We ran HSE06 on r²SCAN geometries on a Ga atom (bonded to 5 O; 3.75 Å from the defect) at an O vacancy holding one H (charge -1; as H on metal; the missing O was bonded to 2 In and 2 Zn; nearest metals Zn at 2.0 Å, Zn at 2.1 Å, In at 2.1 Å, In at 2.3 Å and In at 3.7 Å) in a-In–Ga–Zn–O with cation ratio In:Ga:Zn = 5:1:6 (remark: such values missed their lab check; a learned potential made the glass; metals trap two of the electrons, and in HSE06 such forms are almost never as stable as charge +1; includes a lasting rearrangement of the glass; the sign means little, as η is near 1) and found that its gallium-71 quadrupolar coupling C_Q is -15.8 MHz.

When the reaction O-H* + Ru(EtCp)2 → O-Ru(EtCp)* + EtCpH (Ru(EtCp)2 = bis(ethylcyclopentadienyl)ruthenium) on hydroxylated m-ZrO₂(1̄11) with 4.5 bridging OH/nm² (10 Pa gas pressure, 1.33 nm² cell) is calculated with transition-state theory on optB88-vdW//r²SCAN+rVV10 (remark: r2SCAN+rVV10 missed its lab check on sticking probabilities), the Arrhenius activation energy of the reaction from the adsorbed state at 250 °C is 1.61 eV, the log10(k/s⁻¹) from the adsorbed state at 250 °C is -3.5, the base-10 logarithm of the reverse rate coefficient in s⁻¹ at 250 °C is 8.5 and the base-10 logarithm of the reactive sticking coefficient, 250 °C is -11.4.

We ran r²SCAN+rVV10 on polar orthorhombic (Pca21) HfO2 with Sc on 6.25% of the cation sites and compensating vacancies on 1.56% of the O sites ((111) film at +2% biaxial strain, one quasi-random Hf30Sc2O63 cell, single domain, axis 1 the long one and 3 along the polarization as counted from fluorite) (remark: not checked against measurements) and found that its piezoelectric stress coefficient e33 is -1.24 C/m2, its piezoelectric stress coefficient e31 is -2.34 C/m2, its piezoelectric stress coefficient e32 is -1.60 C/m2, its piezoelectric stress coefficient e15 is -0.37 C/m2 and its piezoelectric stress coefficient e24 is 0.63 C/m2.

We ran transition-state theory on optB88-vdW//r²SCAN+rVV10 on the reaction MoF6 → MoF4* + F* + F* (in which further bonds part too) on clean molybdenum (110) surface (10 Pa gas pressure, 1.12 nm² cell) (remark: r2SCAN+rVV10 missed its lab check on sticking probabilities; other bonds change too; with estimated vibrations) and found that its log10 of the net rate per site in s⁻¹ at 150 °C, ignoring competing reactions is 4.2, its log10 of the net rate per site in s⁻¹ at 250 °C, ignoring competing reactions is 4.2, its log10 of the net rate per site in s⁻¹ at 350 °C, ignoring competing reactions is 4.2 and its log10 of the net rate per site in s⁻¹ at 450 °C, ignoring competing reactions is 4.1.

When an O atom (bonded to 2 In and 2 Ga at 1.86 to 2.23 Å) in a-In–Ga–Zn–O with cation ratio In:Ga:Zn = 2:2:1 (defect-free, melt-quenched sample 7) is calculated with r²SCAN with semicore states (remark: such values missed their lab check; a learned potential made the glass), the C_Q (e²qQ/h) of ¹⁷O is -2.37 MHz.

We ran LAK + Boltzmann transport with a constant mean free path on Heusler LiIrGa₂ (after r2SCAN structural relaxation) (remark: not checked against measurements) and found that its transverse ordinary magnetoresistance Δρ/ρ0 (three-axis mean, B × mean free path = 100 T·nm) is 0.36 %, its transverse ordinary magnetoresistance Δρ/ρ0 (three-axis mean, B × mean free path = 1000 T·nm) is 14 %, its longitudinal orbital MR (three-axis average, field × mean free path = 100 T nm) is 0.29 % and its longitudinal orbital MR (three-axis average, field × mean free path = 1000 T nm) is 11 %.

When Pd(PF₃)₂⁻(g) → Pd(PF₃)(g) + PF₃⁻(g) is calculated with ωB97M-V//ωB97X-D3(BJ) (remark: not checked against measurements), the dissociation energy at 0 K is 2.21 eV.

We ran LAK on r²SCAN geometries on an O atom (bonded to 1 In, 1 Ga and 1 Zn; 3.38 Å from the defect) at interstitial H (charge +1; as a hydroxyl; nearest metals Ga at 2.4 Å, In at 2.6 Å, Zn at 2.8 Å, Ga at 3.2 Å and Zn at 3.3 Å) in underdense amorphous InGaZnO₄ of density 4.75 g/cm³ (remark: such values missed their lab check; a learned potential made the glass) and found that its C_Q (e²qQ/h) of ¹⁷O is 4.80 MHz.

We ran harmonic transition-state theory on optB88-vdW//rev-vdW-DF2 on the surface step Al(CH₃)* + H* → Al* + CH₄* on an Al₃Sc(111) surface terminated by both Al and Sc (remark: the same calculation in rev-vdW-DF2 missed its lab check on barriers) and found that its log₁₀(k1/s⁻¹), forward step, per site with θ = 1 for each adsorbed reactant, T = 200 °C is -9.5, its log₁₀(k1/s⁻¹), forward step, per site with θ = 1 for each adsorbed reactant, T = 300 °C is -5.5, its log₁₀(k1/s⁻¹), forward step, per site with θ = 1 for each adsorbed reactant, T = 400 °C is -2.7 and its log10 of the site-normalized backward rate constant in s⁻¹ at unit coverages, 300 °C is -3.7.

When (2,4-dimethylpentadienyl)(ethylcyclopentadienyl)ruthenium adsorbed on a full inhibitor layer of butanal (bound by butanal → C4H7O* + ½ H2; 5.6 per nm²), less one molecule per cell, on bare TiN(100) surface (1.78 nm² supercell) is calculated with r²SCAN+rVV10 (remark: not checked against measurements), the E_ads of the molecule (negative = bound) is -0.80 eV.

We ran r²SCAN+rVV10 on tetragonal (P42/nmc) HfO₂ co-doped with 6.25 at.% Al and 6.25 at.% Ta (cation basis) (cell and ions relaxed to zero stress, single Hf₂₈Al₂Ta₂O₆₄ SQS cell) (remark: not checked against measurements; the tetragonal cell is distorted, and is tetragonal only on average) and found that its arithmetic mean of the Voigt and Reuss bulk moduli is 140 GPa and its Hill average of the shear modulus, μH is 55 GPa.

When a single Ta adatom on θ-TaN(0001), with a full layer of NH in the places of the next N (including any reaction with the surface) is calculated with RPBE (remark: the same calculation in r2SCAN+rVV10 missed its lab check; it reacts with the surface, and a lower structure may well be missing; an idealized termination), the Eb = E_slab + E_atom − E_slab+atom is 7.74 eV.

We ran rev-vdW-DF2 on the reaction CO* → C* + O* on Al-terminated γ-TiAl(110) (remark: not checked against measurements) and found that its surface reaction energy ΔE, each adsorbate in its own cell is -1.97 eV.

When an O atom (bonded to 1 In and 2 Ga; 2.78 Å from the defect) at an O vacancy holding two H (charge 0; as two H on metals; the missing O was bonded to 1 In and 2 Ga; nearest metals Ga at 2.1 Å, Ga at 2.4 Å, In at 2.5 Å, Ga at 2.9 Å and Ga at 3.3 Å) in a-In–Ga–Zn–O with cation ratio In:Ga:Zn = 1:4:1 is calculated with r²SCAN (remark: not checked against measurements; a learned potential made the glass; with the core hole its sign may differ), the O 1s binding energy shift in the initial-state approximation, relative to the O mean in the pristine film is 0.06 eV and the O 1s binding energy shift without final-state effects, relative to the same atom in the absence of the defect is 0.07 eV.

When the gas-phase dissociation SnEtCl → SnCl + C2H5 is calculated with PBE0-D3(BJ)//ωB97X-D3(BJ) (remark: not checked against measurements), the 0 K bond dissociation energy is 2.09 eV.

When interstitial Hf in Hf2Si [I4/mcm] is calculated with RPBE (remark: the same calculation in r2SCAN missed its lab check on diffusion in compounds; a lower path may exist), the basal-plane migration energy is 0.26 eV, the Ea for diffusion in the a–b plane, formation energy included, stoichiometric material at 300 °C is 7.40 eV, the migration barrier along c is 0.66 eV and the Q∥c (formation plus migration), stoichiometric crystal at 300 °C is 7.81 eV.

When SiHMe3 adsorbed on bare NiSi(010), in the setting Pnma, whose b is the shortest axis (coverage 0.89 per nm², intact) is calculated with r²SCAN+rVV10 (remark: not checked against measurements; the thin slab distorts; the surface is metastable, as it has a lower form), the energy of adsorption, negative when adsorption is favorable is -0.89 eV.

When interstitial Li inside the layer in free-standing monolayer 2H-WSe2 is calculated with dielectric-dependent range-separated hybrid r²SCAN (remark: the same atoms are lower as another defect; such values missed their lab check), the acceptor ionization energy (0/-) is 1.82 eV, the Ec − ε(0/-) is 0.75 eV, the charge-state transition energy E(0/-1) on the absolute vacuum scale is -3.94 eV, the ε(-/2-) − Ev is 2.63 eV, the Ec − ε(-/2-) is -0.06 eV and the charge-state transition energy E(-1/-2) on the absolute vacuum scale is -3.13 eV.

We ran RPBE + defect scattering theory on Co_Si in TiSi₂ [Cmcm] (4c Si position, closest atom Si at 2.51 Å) (remark: not checked against measurements) and found that its direction-averaged residual resistivity per atomic percent in the dilute limit is 85.2 μΩ cm per at.%.

When HCl-induced Si–Si bond scission in the silicon model cluster Si(SiH₃)₂(OH)–SiH₃ in the aqueous phase (direct mechanism with no adduct intermediate, 3 additional explicit waters, preformed etchant complex at 1 mol/L) is calculated with r²SCAN-D4/SMD//B3LYP-D4 (remark: this method missed its lab check), the Gibbs free energy of the reactant complex relative to the separated reactants at 25 °C is 13.7 kJ mol⁻¹, the Gibbs free energy of the transition state (Si–Cl formation, Si–Si cleavage and 2 H transfers) relative to the separated reactants at 25 °C is 128.2 kJ mol⁻¹ and the product-complex free energy at 25 °C, referenced to the free reactants is -39.1 kJ mol⁻¹.

We ran r²SCAN ΔSCF on r²SCAN+rVV10 geometries on a Si atom (in C5H13O2Si; bonded to 2 O and C, and to O of the surface) of the adsorbed product of the step O-H* + Si(nPr)(OMe)3 → O-Si(nPr)(OMe)2* + MeOH on SiO₂(101) (α-cristobalite, single SiOH: 4.9 nm⁻²) (coverage 0.61 × 10¹⁴ cm⁻²) (remark: its lab check passed, but had no case like this; the product may have lower forms) and found that its EB(Si 2p3/2) (adsorbate-free surface E_vac = 0, calibrated to one experimental line) is 107.95 eV, its XPS chemical shift of Si 2p3/2 from the substrate component is -0.70 eV, its initial-state contribution to the substrate-referenced silicon 2p3/2 binding-energy shift is -0.56 eV and its relaxation contribution to the Si 2p3/2 chemical shift with respect to the substrate peak is -0.14 eV.

We ran r²SCAN+rVV10 on a surface Hf atom (bonded to 6 O, and to N of the adsorbate; 3.3 Å below the adsorbate-free surface's top heavy atom) beside intact adsorbed N2O on a-HfO₂ (6.7 OH/nm²) (coverage 0.84 × 10¹⁴ cm⁻²) (remark: one small patch, and a learned potential made the glass) and found that its shortest Hf–O bond length is 1.97 angstrom, its maximum bond distance r_max(Hf–O) is 2.25 angstrom and its d(Hf–N_ads) is 2.83 angstrom.

When the Nᵢ–B_Ga center in wurtzite GaN (charge +2, spin 1/2, about Cs symmetry, nucleus: B with 3 N at 1.45 to 1.47 Å, part of the defect, 1.45 Å from the atom with the most spin) is calculated with DD-PBE0 on HSE06 geometries, the isotropic hyperfine parameter a for ¹¹B is -19.1 MHz, the ¹¹B anisotropic hyperfine constant b (A∥ = a + 2b) is 2.41 MHz, the ¹¹B nuclear quadrupole coupling eQV_zz/h is 4.11 MHz and the N↑ − N↓ in the atom's Voronoi cell is -0.007 electrons.

We ran HISS on a near-interface Si2O≡Si• center with added Cl in HfO₂/Si(001) (distance from interface 1 0.5 Å, within Si, upper (001) face adjoining HfO₂) (remark: one site in one model; shallow levels aren't counted; a lower structure may be missing; the passivant also bonds to other atoms) and found that its charge state stable for all Fermi levels in the Si band gap is 0.00 e.